[r2SCAN+rVV10] clean anatase TiO2(101), C atom (bonded to H and 2 C; one of 3 alike) of intact adsorbed pyridine, adsorbed at an areal density of 0.86/nm²: bond length d(C-H) = 1.08 Å, min. C-C bond distance = 1.38 Å, maximum bond distance r_max(C–C) = 1.39 Å, z − z(top heavy atom of the adsorbate-free surface) = 3.5 Å
[harmonic transition-state theory on optB88-vdW//rev-vdW-DF2] conversion of Rh(acac)(CO)2* to co-adsorbed Rh(acac)(CO)* and CO* on Rh(211) covered beforehand with 5.6 CH3 per nm², 1.78 nm² cell, acac: acetylacetonate (remark: the same calculation in rev-vdW-DF2 missed its lab check on clean surfaces' barriers; may be too fast, as any rise to the separated fragments isn't counted): log₁₀ of the forward rate constant k_f (s⁻¹) at 200 °C = 12.6, log₁₀ of the forward rate constant k_f (s⁻¹) at 300 °C = 12.7, log₁₀ of the forward rate constant k_f (s⁻¹) at 400 °C = 12.8, log10 of the reactive sticking coefficient at 300 °C, neglecting site blocking by the layer = 0.0
[r2SCAN+rVV10] GaN(0001) (0.75 ML NH2 + 0.25 ML NH3, occupying all Ga top sites), etch step *Ga + *NH2 + HF(g) + NH3(g) → *Ga-F + NH3(g) + NH3(g) (HF turning NH2 into NH3, with NH3 as the proton's relay), simulation cell with a 1.05 nm² cross-section parallel to the surface (remark: not checked against measurements; the polar slab has an unscreened field): total co-adsorption energy of the two molecules in the initial state, negative for binding = -1.13 eV, ΔE_r from isolated reactants to desorbed products = -1.29 eV, ΔE (separated reactants → separated products, best site) = -1.29 eV, ΔE from separated reactants to adsorbed products, prior to desorption = -0.59 eV
[HSE06 on r2SCAN geometries] amorphous Ga-Zn-O with Ga:Zn = 5:1, Ga atom (bonded to 5 O at 1.88 to 2.04 Å), quenched sample no. 5, free of defects (remark: such values missed their lab check; a learned potential made the glass): ⁷¹Ga NMR quadrupolar coupling parameter C_Q = 14.3 MHz
[DFT-r2SCAN] amorphous indium gallium zinc oxide with an atomic ratio of In:Ga:Zn = 1:4:1, Zn atom (bonded to 5 O at 1.94 to 2.37 Å), quenched sample no. 8, free of defects (remark: such values missed their lab check; a learned potential made the glass; the sign means little, as η is near 1): ⁶⁷Zn NQCC (C_Q) = -19.8 MHz, EFG asymmetry parameter η = 0.99
[DFT-r2SCAN] amorphous In-Zn-O with In:Zn = 1:5, Zn atom (bonded to 4 O at 1.91 to 2.08 Å), quenched sample no. 5, free of defects (remark: such values missed their lab check; a learned potential made the glass): ⁶⁷Zn NQCC (C_Q) = -16.4 MHz, EFG asymmetry parameter η = 0.09
[r2SCAN-D4/SMD//B3LYP-D4] HO2⁻ oxidation of the silicon–hydrogen bond of SiH2(OH)-H in aqueous medium, 3 additional explicit water molecules, 1 M etchant, stepwise oxidation (remark: this method missed its lab check): Gibbs free energy of the reactant complex relative to the separated reactants at 25 °C = -14.6 kJ/mol, G_rel of the 1st TS (forming Si–O bond, 25 °C, zero at separated reactants) = 16.2 kJ/mol, ΔG_IM relative to the sum of the isolated reactants (adduct intermediate, T = 25 °C) = -6.8 kJ/mol, ΔG‡ of TS2 for H transfer with O–H formation, Si–H cleavage and O–O cleavage at 25 °C, measured from the separated reactants = 9.6 kJ/mol, Gibbs free energy of the product complex relative to the separated reactants at 25 °C = -446.9 kJ/mol
[r2SCAN+rVV10] wurtzite AlN(0001) film sandwiched between O-terminated RuO2(101) electrodes under short-circuit conditions, 8 cation planes thick, rutile RuO2 strained to fit the film, single domain, polarized from bottom to top, with one N moved from the film's outermost layer into the electrode at the top interface, one per 50 Å², neutral cell (remark: not checked against measurements; an electrode reconstructed): net energy of relocating that N atom into the electrode = 6.68 eV, number of electrons donated by the defect to the bottom electrode's own atoms (Bader analysis) = 0.02, defect-induced Bader electron gain of the top electrode's own atoms = 0.32, Bader charge of the displaced N = -0.20 e, depth of the relocated N measured from the electrode's first metal plane into the electrode = 0.91 Å
[DFT-r2SCAN] Cu (Fm-3m), cleavage through a sheet of Bi on Cu sites in the (111) plane, 9.04 Bi per nm² or 1 per 2 primitive cells of the plane, neutral cell, cut between atomic planes 2.06 Å apart (remark: not checked against measurements; the guests by themselves already part the crystal): change in unrelaxed cleavage energy per Bi atom with respect to the pristine crystal = -1.51 eV, σ_max of the rigid traction–separation curve = 6.08 GPa, relative shift of the maximum traction from the pure-crystal value = -72.6 %
[RPBE on r2SCAN geometries] CMo (P-6m2, no. 187), Sn diffusion by exchange with a vacancy, substitutional on the C site, paired with V_C (remark: the same calculation in r2SCAN missed its lab check; an upper bound): diffusion activation energy at constant vacancy concentration = 2.32 eV
[TASK] an O vacancy with added H near the interface of Al2O3 on GaN(0001), 2.7 Å into the amorphous Al2O3 from interface 1, the Ga face, (0001), of GaN against Al2O3 (remark: one site in one model; shallow levels aren't counted; the passivant doesn't stay bonded at the defect; includes a wider rearrangement of the stack; its depth differs with its charge): stable charge state q at E_F = E_V (GaN) = 3 e, stable charge state at the CBM of GaN = 1 e
[harmonic transition-state theory on rev-vdW-DF2] reaction AlH2(acac)* → AlH(acac)* + H* on Al-terminated NiAl(100), acac: acetylacetonate (remark: this method missed its lab check on barriers): common logarithm of the rate constant of the back reaction in s⁻¹ per site, at 300 °C and unit coverages = 10.5, log10 of the reactive sticking coefficient at 300 °C = 0.0
[DFT-r2SCAN] CW (P-6m2, no. 187), interstitial He (He_i), most favorable site, He coordination: 3 W + 6 C, reference state: He(g) (remark: not checked against measurements): dissolution energy neglecting zero-point vibrations = 5.34 eV, dissolution energy including zero-point vibrational energy = 5.47 eV
[PBEsol ΔSCF on r2SCAN+rVV10 geometries] clean (001) face of TiSi2 in the C54 structure, C atom (bonded to N and 3 C; C-N 1.49 Å, C-C 1.53 to 1.54 Å) of intact adsorbed W(NtBu)2(NMe2)2, adsorbed at an areal density of 0.64/nm² (remark: its lab check passed, but had no case like this; the thin slab distorts; the surface is metastable, as it has a lower form; partly dissociated, with a bond stretched by over 18%; a bond of the surface opens): C 1s core-level binding energy relative to E_F (calibrated against one experimental peak) = 285.71 eV
[r2SCAN molecular dynamics] bare α-quartz SiO2(0001), closed by siloxane bridges, one impact of a neutral 50 eV Ar atom, incident along the normal, aimed at a point 0.1 Å from the highest Si atom, on a line that passes 1.57 Å from O at the top and 1.51 Å from O 0.1 Å below the top, slab at 0 K, depths below the host's highest atom, negative above it (remark: one trajectory, not a mean): distance from the projectile to the nearest atom at 44.2 fs = 2.91 Å, distance from the projectile to the nearest atom at 63.8 fs = 3.40 Å, distance from the projectile to the nearest atom at 81.6 fs = 3.71 Å
[DD-PBE0 on HSE06 geometries] β-CSi, B–B defect pair (B_Si–B_Si), 3C polytype, charge -1, spin 1/2, about Cs symmetry, nucleus: C with 1 B at 1.79 Å and 3 Si at 1.88 Å, 2.72 Å from the atom with the most spin: carbon-13 contact hyperfine coupling = 43.9 MHz, dipolar ¹³C hyperfine coupling constant T (A∥ = a_iso + 2T) = 6.68 MHz, ∫(ρ↑ − ρ↓) dV over the atom's Voronoi cell = 0.067 electrons